First-principles data

| crystal | system | theory | remark | result |
|---|---|---|---|---|
| gallium antimonide GaSb | migration of the B_Ga–V_Ga pair, path: the lowest for long-range travel, charge -3 | r2SCAN | not checked against measurements | migration energy barrier 2.59 eV; migration volume (positive if pressure raises the barrier) 0.9 Å^3; strain derivative of the migration barrier for biaxial strain in the (001) plane (tensile positive), minimum over orientations -57 meV/%; strain derivative of the migration barrier for biaxial strain in the (001) plane (tensile positive), maximum over orientations 46 meV/%; min. dE_m/dε over orientations (uniaxial stress ∥ [110], tensile ε > 0) -35 meV/%; maximum strain derivative of the migration barrier over orientations, uniaxial stress along [110] (tensile strain positive) 74 meV/% |
| diffusion of the pair of substitutional P and a vacancy on Si sites in bulk tetragonal WSi2 | - | r2SCAN | this method missed its lab check | activation energy for migration 0.98 eV |